Simulation summary

[r²SCAN+U] triclinic FeO24P6V5 (P1): net moment = 0.08 μB per atom
[r2SCAN] tetragonal BeCu2Se4Sn (I-4): elastic constant (C16) = 0.6 GPa
[r²SCAN+rVV10] C15H15BF4N2 (P21): energy of formation = -0.48 eV per atom
[r²SCAN+rVV10] monoclinic CdF8H2Pd (C2/m): field gradient Vzz (Cd) = -10.2 ×10²¹ V/m², field gradient's asymmetry (Cd) = 0.14, field gradient Vzz (H) = 2.25 ×10²¹ V/m², field gradient's asymmetry (H) = 0.07, quadrupole coupling size (H) = 0.156 MHz, highest NQR line (H) = 0.120 MHz
[r2SCAN] ZrZnPN (R-3m): r2SCAN gap without the coupling = 0.19 eV
[r2SCAN] monoclinic Mg8Ni2Pd (C2/m): wavelength (dip in reflectance) = 700 nm, reflectance (dip in reflectance) = 61 %
[r2SCAN] orthorhombic Au6Zn5 (Immm): energy of formation = -0.20 eV per atom
[r²SCAN+rVV10] triclinic C24H23NO5S (P1): energy of formation = -0.20 eV per atom
[r2SCAN] monoclinic CoInLa4 (C2/m): field gradient Vzz (Co) = -10.7 ×10²¹ V/m², field gradient's asymmetry (Co) = 0.14, quadrupole coupling size (Co) = 108 MHz, highest NQR line (Co) = 23.1 MHz, field gradient Vzz (In) = 0.99 ×10²¹ V/m², field gradient's asymmetry (In) = 0.47
[HSE06] Pb2VCl6 (R-3): theoretical band gap = 2.39 eV
[HSE06] monoclinic Ca2CoO6Sc (P21/c): theoretical least direct gap = 1.78 eV
[r2SCAN] Na2YbGeO4 (I-42m): nearest neighbours (Ge–O) = 1.78 Å, nearest neighbours (Yb–O) = 2.23 Å, nearest neighbours (Na–O) = 2.30 Å
[r2SCAN] orthorhombic Rh5Sr2Zn5 (Pmmm): interband ε2 (3 eV) = 7.4, interband ε2 (5 eV) = 5.0
[r2SCAN] SrCo2GeN (Cmcm): mean Bader charge (Sr) = 1.40 e, mean Bader charge (Co) = 0.20 e, mean Bader charge (Ge) = -0.47 e, mean Bader charge (N) = -1.34 e
[r2SCAN] Sc12Ni6Si (Im-3): mean Bader basin volume (Sc) = 13.8 Å³, mean Bader basin volume (Ni) = 24.0 Å³, mean Bader basin volume (Si) = 37.2 Å³
[r2SCAN] α-K3NiO2: distance to the next valence band of its spin = 0.00 eV, distance to the valence top of the other spin = 0.50 eV
[r2SCAN] V2CuZn (Pmma): bulk modulus = 162 GPa
[r2SCAN] rhombohedral La2MgO6Si (R-3): distance to the next valence band = 0.24 eV
[r2SCAN] orthorhombic CuGeIrS4 (Imma): field gradient Vzz (Cu) = 0.187 ×10²¹ V/m², field gradient's asymmetry (Cu) = 0.90, quadrupole coupling size (Cu) = 0.993 MHz, highest NQR line (Cu) = 0.560 MHz, field gradient Vzz (Ge) = -4.97 ×10²¹ V/m², field gradient's asymmetry (Ge) = 0.21
[r2SCAN] YRu2B2 (Fddd): field gradient Vzz (B) = -1.22 ×10²¹ V/m², field gradient's asymmetry (B) = 0.59, quadrupole coupling size (B) = 1.20 MHz, highest NQR line (B) = 0.633 MHz
[r2SCAN] Cr2MnCo (F-43m): nearest neighbours (Cr–Co) = 2.53 Å, nearest neighbours (Cr–Cr) = 2.53 Å, nearest neighbours (Cr–Mn) = 2.53 Å
[r²SCAN+rVV10] rhombohedral MoNbS10Ta3 (R3m): states at the Fermi level per eV per atom of its element (Ta 5d) = 0.30, states at the Fermi level per eV per atom of its element (Nb 4d) = 0.35, states at the Fermi level per eV per atom of its element (Mo 4d) = 0.082, states at the Fermi level per eV per atom of its element (S 3p) = 0.037
[r2SCAN] orthorhombic La4Pt3Sn (Pmm2): resistivity times mean free path along worst axis = 69.6 ×10⁻¹⁶ Ω m²
[r²SCAN shifted to the HSE06 gap] trigonal AlBiO8V2 (P-3m1): refractive index at 589 nm (across c) = 2.17, refractive index at 589 nm (along c) = 2.22